First-principles data

## orthorhombic Al₄PtRh₃ [Pmmm], at 3 gigapascals
PBEsol+DMFT results
largest lasting moment of a d shell in the paramagnet: 0.041 μB
largest instantaneous moment of a d shell: 1.112 μB
mass enhancement of the quasiparticles: 1.052

## orthorhombic ordered ZnSe₀.₅Te₀.₅ [Pmc2₁]
PBEsol results
transverse speed of sound in a polycrystal: 2.135 km/s
elastic Debye temperature: 242.8 K

## cubic PbNi₂Ti [Fm3̄m]
r2SCAN+rVV10 results
theoretical band gap: 0.00 eV

## orthorhombic ordered Sc₀.₇₅In₀.₂₅N [Pmmm], -1.2% (010) biaxial strain
r2SCAN results
longest distance from Sc to its first shell of neighbours: 2.299 Å
strain normal to the (010) plane: 0.859 %

## rhombohedral Ni₂PtSi₄ [R3̄m]
MACE-MPA-0 (machine-learned potential) results
elastic constant C44: 82.70 GPa
Poisson's ratio (Hill average): 0.338
longitudinal speed of sound in a polycrystal: 5.864 km/s
transverse speed of sound in a polycrystal: 2.901 km/s
elastic Debye temperature: 403.0 K

## WC-type ZrTe
LDA results
lowest optical phonon at the zone centre (negative if imaginary): 212.5 cm⁻¹

## orthorhombic GaLiSSe [I2₁2₁2₁]
r2SCAN results
density: 3.612 g/cm³
mean distance to the nearest neighbour: 2.360 Å
lattice constant a: 5.657 Å
lattice constant b: 5.787 Å
lattice constant c: 10.54 Å
mean distance from the Li site to its 4 nearest neighbours: 2.489 Å

## trigonal Al₂GaNP₂ [P3m1], -0.5% (0001) biaxial strain
HSE06 results
remark: doubtful: the cell may not be fully relaxed
theoretical band gap: 0.83 eV

## orthorhombic Pt₂Pd₆Zr [Immm]
LDA results
remark: doubtful: it includes the strain energy of another functional's geometry
energy of mixing from ZrPt8 and ZrPd8 in the I4/mmm structure: -7.476 meV/atom

## FeSbS [P21/c]
HSE06 results
theoretical smallest direct gap: 1.655 eV

## monoclinic GaCa₂SbO₆ [C2/m]
r2SCAN results
remark: without LO-TO splitting
highest zone-center phonon: 775 cm⁻¹

## rhombohedral RhNaF₆ [R3̄], -1.6% (0001) biaxial strain
r2SCAN results
lowest optical phonon at the zone centre (negative if imaginary): -873.3 cm⁻¹

## rutile VO₂, uniaxially strained by +2% along [110]
HSE12s results
magnetic moment: 0.33 μB per atom

## WAs2 [C2/m], +1.2% biaxial strain in the (010) plane
PET-OMat-S (machine-learned potential) results
lowest optical phonon at the zone centre (negative if imaginary): 123.3 cm⁻¹

## tetragonal In₂NbTi [P4/mmm]
PET-OMAD-S (machine-learned potential) results
remark: without LO-TO splitting
highest zone-center phonon: 258 cm⁻¹

## tetragonal Ag₄MgP₂ [P4₂/mnm]
r2SCAN+D3(BJ) results
volume: 18.1 Å³ per atom

## monoclinic AuPS₂ [Pm]
r2SCAN+D3(BJ) results
electron effective mass: 0.35 electron masses

## orthorhombic Ga₂InAg [Pmm2]
LAK results
theoretical band gap: 0.00 eV

## tetragonal PtPd₂Ta [P4/mmm]
LDA results
elastic Debye temperature: 303.7 K

## rhombohedral GaCu₃Ti₂ [R3̄m], lattice fixed to that of Sc₂Cu₃Ga
HSE06 results
magnetic moment: 0.57 μB per atom

## tetragonal Cu₄Pd [I4/m], uniaxial ε_[001] = +2.25%, ε_⊥ = 0
r2SCAN results
remark: without LO-TO splitting
highest zone-center phonon: 216 cm⁻¹

## tetragonal Co₂GaTa [I4/mmm]
r2SCAN results
remark: doubtful: the cell and its end members may not have kept one structure
energy of mixing from TaCo3 and TaGa3 in the I4/mmm structure: -284.7 meV/atom

## triclinic Cu₂TlCsBr₃Cl [P1]
PET-OMAD-S (machine-learned potential) results
transverse speed of sound in a polycrystal: 0.901 km/s
elastic Debye temperature: 94.15 K

## orthorhombic Ni₂NbZr₂ [Immm]
PBEsol results
density: 7.767 g/cm³
mean distance to the nearest neighbour: 2.542 Å
lattice constant a: 3.935 Å
lattice constant b: 5.132 Å
lattice constant c: 8.316 Å
mean distance from the Ni site to its 3 nearest neighbours: 2.385 Å